First-principles data

Formula & Case & Functional & Remark & Result \\
\hline
amorphous SiO2 with 4.1 OH groups/nm² & C atom (in a molecule with no bond to the surface; bonded to H, N and 2 C; one of 2 alike) of intact adsorbed SiH3(NiPr2), adsorption density 0.69 nm⁻² & PBEsol ΔSCF on r2SCAN+rVV10 geometries & not checked against measurements; one small patch, and a learned potential made the glass; the surface is metastable, as it has a lower form; at best metastable, as a reacted form is lower & core-level C 1s binding-energy shift (relative to C bonded to H, N and 2 C in gaseous SiH3(NiPr2)) 0.09 eV \\
fluorine-passivated α-Al2O3(0001) with 15.3 fluorine atoms per nm² & ligand transfer F* + Al(CH3)3 → CH3* + AlF(CH3)2, which hands CH3 to a top Al atom (originally bonded to 3 O and 3 F; already with 2 CH3 in place of as many F), 1.37 nm² slab cell & r2SCAN+rVV10 & other bonds change too; the saddle may be that of another motion & zero-point correction to the activation barrier (from the adsorbed state) -0.02 eV; zero-point correction to the transition-state energy (relative to the separated reactants) -0.01 eV \\
a-In-Ga-O (cation ratio In:Ga = 1:5) & O atom (neighbours Ga at 1.85 Å (which has 5 O), Ga at 1.88 Å (4 O), Ga at 2.10 Å (5 O)), no defects, quench #6, broadening = 1 eV, energy calibrated to expt. ZnO peak & LAK with a full core hole on r2SCAN geometries & such values missed their lab check; a learned potential made the glass & onset of the O K-edge absorption (where the cross-section reaches 0.25 Mb) 532.27 eV; centroid of the O K-edge absorption (over 528 to 548 eV) 538.88 eV; peak energy of the O K-edge absorption (1st of 3 peaks) 534.0 eV; peak energy of the O K-edge absorption (2nd of 3 peaks) 538.6 eV; peak energy of the O K-edge absorption (3rd of 3 peaks) 547.3 eV \\
near-interface C dangling bond (three C–Si back bonds) in Al2O3/4H-SiC(0001) after F addition & at a depth of 1.0 Å in 4H-SiC, measured from interface 2 between its C face (000-1) and Al2O3 & TASK & one site in one model; a metastable level in HSE06; a lower structure may be missing; the passivant doesn't stay bonded at the defect; the defect moves or rebonds away from this site; involves a charge that breaks a bond of the interface's own; the carrier is trapped on other atoms nearby; its depth differs with its charge; the same calculation in HSE06 missed its lab check & transition level above valence band of 4H-SiC (-1/-2) 0.52 eV \\